| Crystal | System | Theory | Remark | Initial-state Zn 1s core-level binding energy shift relative to the Zn average in the defect-free film [eV] | Initial-state Zn 1s core-level binding energy shift relative to the same atom in the defect-free structure [eV] |
|---|---|---|---|---|---|
| amorphous InGaZnO_x (In/Ga/Zn molar ratio 2/1/1) | Zn atom (neighbours O at 1.93, 2.00 and 2.02 Å; H at 1.70 Å; nearest metal Zn at 2.72 Å; 1.7 Å from the defect) at an O vacancy holding one H (charge -1; as H on metal; the missing O was bonded to 1 In, 1 Ga and 1 Zn; nearest metals Zn at 1.9 Å, In at 2.2 Å, Ga at 2.4 Å, Ga at 3.0 Å and Ga at 3.4 Å) | r²SCAN | not checked against measurements; a learned potential made the glass; metals trap two of the electrons, and in HSE06 such forms are almost never as stable as charge +1; includes a lasting rearrangement of the glass; without the cell's charged background, about 0.2 eV higher per unit of positive charge; with the core hole its sign may differ | 0.56 | 0.50 |
| a-InGaZnO4 | Zn atom (with a share of the trapped electrons; neighbours O at 1.98, 2.01 and 2.04 Å; nearest metal Ga at 2.82 Å; 1.65 Å from the defect) at an O vacancy (charge 0; the missing O was bonded to 2 Ga and 1 Zn; nearest metals Ga at 1.6 Å, Zn at 1.6 Å, Ga at 1.7 Å, Zn at 3.1 Å and In at 3.3 Å) | r²SCAN | not checked against measurements; a learned potential made the glass; with the core hole its sign may differ | 0.93 | 0.88 |
| amorphous InGaZnO_x (In/Ga/Zn molar ratio 2/1/3) | Zn atom (bonded to 5 O; to 6 O without the defect; 2.51 Å from the defect) at an O vacancy (charge +2; the missing O was bonded to 2 In and 2 Zn; nearest metals Zn at 2.5 Å, Zn at 2.5 Å, In at 2.5 Å, In at 3.0 Å and Zn at 3.1 Å) | r²SCAN | not checked against measurements; a learned potential made the glass; without the cell's charged background, about 0.2 eV higher per unit of positive charge; with the core hole its sign may differ | -0.26 | 0.21 |
| amorphous In-Zn mixed oxide with a molar In-to-Zn ratio of 1:5 | Zn atom (bonded to 4 O; 2.52 Å from the defect) at interstitial H (charge -1; as a hydroxyl; nearest metals Zn at 2.4 Å, Zn at 2.5 Å, In at 2.6 Å, Zn at 2.7 Å and In at 2.9 Å) | r²SCAN | not checked against measurements; a learned potential made the glass; it may ionize in a larger cell; metals trap two of the electrons, and in HSE06 such forms are almost never as stable as charge +1; without the cell's charged background, about 0.2 eV higher per unit of positive charge; with the core hole its sign may differ | -0.44 | -0.13 |
| amorphous In-Zn oxide (In:Zn = 1:3) | Zn atom (bonded to 4 O; 3.48 Å from the defect) at an O vacancy holding one H (charge -1; as H on metal; the missing O was bonded to 1 In and 3 Zn; nearest metals In at 1.4 Å, Zn at 1.8 Å, Zn at 2.1 Å, Zn at 2.7 Å and Zn at 3.3 Å) | r²SCAN | not checked against measurements; a learned potential made the glass; it may ionize in a larger cell; metals trap two of the electrons, and in HSE06 such forms are almost never as stable as charge +1; without the cell's charged background, about 0.2 eV higher per unit of positive charge; with the core hole its sign may differ | 0.03 | -0.10 |
| amorphous In-Zn mixed oxide with a molar In-to-Zn ratio of 1:1 | Zn atom (bonded to 4 O; 3.55 Å from the defect) at an O vacancy holding one H (charge -1; as H on metal; the missing O was bonded to 2 In and 1 Zn; nearest metals In at 1.9 Å, Zn at 2.1 Å, In at 2.2 Å, In at 3.2 Å and Zn at 3.6 Å) | r²SCAN | not checked against measurements; a learned potential made the glass; the structure isn't a minimum in HSE06; it may ionize in a larger cell; metals trap two of the electrons, and in HSE06 such forms are almost never as stable as charge +1; without the cell's charged background, about 0.2 eV higher per unit of positive charge; with the core hole its sign may differ | -0.23 | 0.02 |
| amorphous InGaZnO_x (In/Ga/Zn molar ratio 1/1/4) | Zn atom (bonded to 4 O; 3.95 Å from the defect) at interstitial H (charge -1; as H on metal; nearest metals Zn at 1.7 Å, In at 1.9 Å, Zn at 2.5 Å, In at 2.9 Å and Zn at 3.2 Å) | r²SCAN | not checked against measurements; a learned potential made the glass; usually not the lowest form at this charge; without the cell's charged background, about 0.2 eV higher per unit of positive charge; with the core hole its sign may differ | -0.30 | -0.42 |
| amorphous InGaZnO_x (In/Ga/Zn molar ratio 1/3/6) | Zn atom (bonded to 4 O; 3.86 Å from the defect) at an O vacancy (charge +2; the missing O was bonded to 4 Zn; nearest metals Zn at 2.2 Å, Zn at 2.3 Å, Zn at 2.5 Å, Zn at 2.6 Å and Zn at 2.7 Å) | r²SCAN | not checked against measurements; a learned potential made the glass; without the cell's charged background, about 0.2 eV higher per unit of positive charge; with the core hole its sign may differ | -0.01 | 0.26 |
| amorphous InGaZnO_x (In/Ga/Zn molar ratio 5/1/6) | Zn atom (bonded to 4 O; 3.69 Å from the defect) at an O vacancy holding one H (charge +1; as H on metal; the missing O was bonded to 2 In and 2 Zn; nearest metals Zn at 2.2 Å, In at 2.2 Å, Zn at 2.6 Å, Zn at 2.6 Å and In at 2.7 Å) | r²SCAN | not checked against measurements; a learned potential made the glass; without the cell's charged background, about 0.2 eV higher per unit of positive charge; with the core hole its sign may differ | 0.30 | 0.09 |
| amorphous Ga-Zn mixed oxide with a molar Ga-to-Zn ratio of 1:5 | Zn atom (bonded to 5 O; to 4 O without the defect; 3.98 Å from the defect) at an O vacancy holding one H (charge +1; as H on metal; the missing O was bonded to 2 Ga and 1 Zn; nearest metals Ga at 1.7 Å, Zn at 1.8 Å, Ga at 3.0 Å, Zn at 3.5 Å and Zn at 3.5 Å) | r²SCAN | not checked against measurements; a learned potential made the glass; includes a lasting rearrangement of the glass; without the cell's charged background, about 0.2 eV higher per unit of positive charge; with the core hole its sign may differ | -0.21 | -0.27 |
| amorphous InGaZnO_x (In/Ga/Zn molar ratio 3/1/1) | Zn atom (bonded to 4 O; 3.30 Å from the defect) at an O vacancy (charge +2; the missing O was bonded to 1 In and 3 Zn; nearest metals Zn at 2.2 Å, Zn at 2.6 Å, In at 2.7 Å, Zn at 2.7 Å and Zn at 3.3 Å) | r²SCAN | not checked against measurements; a learned potential made the glass; without the cell's charged background, about 0.2 eV higher per unit of positive charge; with the core hole its sign may differ | 0.03 | 0.05 |
| amorphous Ga-Zn mixed oxide with a molar Ga-to-Zn ratio of 1:2 | Zn atom (bonded to 4 O; 3.75 Å from the defect) at an O vacancy (charge 0; the missing O was bonded to 1 Ga and 2 Zn; nearest metals Zn at 1.4 Å, Ga at 1.5 Å, Zn at 2.2 Å, Ga at 3.2 Å and Ga at 3.5 Å) | r²SCAN | not checked against measurements; a learned potential made the glass; with the core hole its sign may differ | -0.36 | -0.14 |
| amorphous Ga-Zn mixed oxide with a molar Ga-to-Zn ratio of 1:1 | Zn atom (with a share of the trapped electrons; neighbours O at 1.95, 2.06 and 2.08 Å; nearest metal Zn at 2.41 Å; 2.5 Å from the defect) at interstitial H (charge -1; as a hydroxyl; nearest metals Ga at 2.5 Å, Ga at 2.5 Å, Zn at 2.5 Å, Zn at 2.6 Å and Zn at 2.8 Å) | r²SCAN | not checked against measurements; a learned potential made the glass; metals trap two of the electrons, and in HSE06 such forms are almost never as stable as charge +1; without the cell's charged background, about 0.2 eV higher per unit of positive charge; with the core hole its sign may differ | 0.08 | 0.05 |
| amorphous InGaZnO_x (In/Ga/Zn molar ratio 1/3/2) | Zn atom (bonded to 4 O; 2.62 Å from the defect) at an O vacancy holding one H (charge -1; as H on metal; the missing O was bonded to 1 In, 1 Ga and 2 Zn; nearest metals Ga at 1.5 Å, Zn at 1.9 Å, Zn at 2.6 Å, In at 2.7 Å and Ga at 3.6 Å) | r²SCAN | not checked against measurements; a learned potential made the glass; it may ionize in a larger cell; metals trap two of the electrons, and in HSE06 such forms are almost never as stable as charge +1; without the cell's charged background, about 0.2 eV higher per unit of positive charge; with the core hole its sign may differ | 0.25 | -0.19 |
| amorphous InGaZnO_x (In/Ga/Zn molar ratio 3/1/2) | Zn atom (bonded to 4 O; 2.91 Å from the defect) at an O vacancy (charge +2; the missing O was bonded to 2 In, 1 Ga and 1 Zn; nearest metals In at 2.1 Å, In at 2.3 Å, Ga at 2.4 Å, Zn at 2.9 Å and Ga at 3.3 Å) | r²SCAN | not checked against measurements; a learned potential made the glass; includes a lasting rearrangement of the glass; without the cell's charged background, about 0.2 eV higher per unit of positive charge; with the core hole its sign may differ | 0.13 | 0.06 |
| amorphous InGaZnO_x (In/Ga/Zn molar ratio 4/2/3) | Zn atom (bonded to 4 O; 2.72 Å from the defect) at an O vacancy holding one H (charge -1; as H on metal; the missing O was bonded to 3 In; nearest metals In at 1.4 Å, In at 2.1 Å, In at 2.3 Å, Zn at 2.9 Å and Zn at 3.3 Å) | r²SCAN | not checked against measurements; a learned potential made the glass; it may ionize in a larger cell; metals trap two of the electrons, and in HSE06 such forms are almost never as stable as charge +1; without the cell's charged background, about 0.2 eV higher per unit of positive charge; with the core hole its sign may differ | 0.02 | 0.13 |